{"formula": "W3TeSe8", "sg": "#166", "xc": "r²SCAN+rVV10", "calculated density [g/cm^3]": 7.836, "average nearest-neighbor distance ⟨d_NN⟩ [Å]": 2.572, "lattice parameter along the a axis [Å]": 7.196, "lattice parameter c [Å]": 18.58, "mean nearest-neighbour (NN) distance of tellurium for a coordination number of 6 [Å]": 2.665, "mean nearest-neighbour (NN) distance of tungsten for a coordination number of 6 [Å]": 2.569}
{"formula": "K2PbSnCl6", "sg": "#146", "xc": "DFT-r2SCAN", "calculated density [g/cm^3]": 3.114, "average nearest-neighbor distance ⟨d_NN⟩ [Å]": 2.804, "lattice parameter along the a axis [Å]": 7.826, "lattice parameter c [Å]": 18.60, "K-site bond length averaged over the 6 nearest neighbours [Å]": 3.175}
{"formula": "Li4SrSb2", "sg": "#166", "xc": "DFT-r2SCAN", "calculated density [g/cm^3]": 3.660, "average nearest-neighbor distance ⟨d_NN⟩ [Å]": 2.866, "lattice parameter along the a axis [Å]": 4.712, "lattice parameter c [Å]": 25.41, "Sb-site bond length averaged over the 7 nearest neighbours [Å]": 2.865}
{"formula": "Cd3Se2Te", "sg": "#21", "xc": "DFT-r2SCAN", "calculated density [g/cm^3]": 5.582, "average nearest-neighbor distance ⟨d_NN⟩ [Å]": 2.691, "lattice parameter along the a axis [Å]": 6.282, "cell length b [Å]": 18.81, "lattice parameter c [Å]": 6.270, "Cd-site bond length averaged over the 4 nearest neighbours [Å]": 2.719}